Y₇Rh₂S₂ (#44) / r²SCAN / real part of the dielectric function at 633 nm -0.58 / ε2 at 633 nm 12
Ta₅Ir₄Pd (#123) / r²SCAN / mean net atomic charge of Ta from Bader analysis 1.22 e / mean net atomic charge of Ir from Bader analysis -1.29 e / mean net atomic charge of Pd from Bader analysis -0.95 e
La2Pt4Ga3Ge (P-4m2) / r²SCAN / nearest-neighbour Pt–Ga distance 2.50 angstrom / nearest-neighbour Pt–Ge distance 2.54 angstrom / nearest-neighbour La–Ga distance 3.31 angstrom
cubic BP / r²SCAN / B/G ratio 0.97 / longitudinal speed of sound 11.6 km/s / S-wave velocity VS 7.65 km/s / average sound speed v_avg 8.37 km/s / Debye temperature (ΘD) 1099 K / minimum lattice contribution to the thermal conductivity 2.9 W/m-K [experimental value: Debye temperature = 985 K]
Sr₄BiSbO (#107) / r2SCAN+rVV10 shifted to the HSE06 gap / calculated onset energy in excess of the band gap Eg 0.14 eV / optical absorption edge at 10 μm⁻¹ (direct transitions only) 2.29 eV / direct contribution to the absorption coefficient at 589 nm 7.3 per μm / maximum theoretical PV efficiency for a 0.5-micrometer-thick absorber (direct absorption only) 26.1 %
PtInGa (#62) / r²SCAN / wavelength of the dip in reflectivity 440 nm / R at the reflectance dip 37 %
RbAgRuF₆ (#149) / HSE / calculated electronic band gap 2.4 eV
Y₆GaSb₂ (#189) / r2SCAN+rVV10 / average Bader volume of Y 20.8 Å^3 / average Bader volume of Ga 37.6 Å^3 / average Bader volume of Sb 43.3 Å^3
LiEuAsS₃ (#14) / r²SCAN / Eu 5d projected DOS at the Fermi level (states/eV per Eu atom) 0.007 / Eu 4f projected DOS at the Fermi level (states/eV per Eu atom) 1.02 / As 4s projected DOS at the Fermi level (states/eV per As atom) 0.001 / As 4p projected DOS at the Fermi level (states/eV per As atom) 0.005 / S 3p projected DOS at the Fermi level (states/eV per S atom) 0.006
BaScHS₂ (#123) / r²SCAN / Sc quadrupolar coupling constant CQ (absolute value) 7.87 MHz / highest-frequency Sc NQR line 1.69 MHz / zz component of the H electric-field-gradient tensor in its principal axis system 0.72 ×10²¹ V/m² / electric field gradient asymmetry η at the hydrogen nucleus 0.00 / H quadrupolar coupling constant CQ (absolute value) 0.050 MHz / highest-frequency H NQR line 0.037 MHz
Ca2CuTaO6 (P21/m) / r²SCAN / Ca 3d projected DOS at the Fermi level (states/eV per Ca atom) 0.003 / Cu 3d projected DOS at the Fermi level (states/eV per Cu atom) 0.17 / Ta 5d projected DOS at the Fermi level (states/eV per Ta atom) 0.004 / O 2p projected DOS at the Fermi level (states/eV per O atom) 0.057
Ca₃Fe₆Sn₂O₁₆ (#6) / r2SCAN+U / convex hull distance ΔE_hull 68 meV per atom / mass per unit volume 5.10 g cm⁻³ / formation energy with SOC -2.088 eV/atom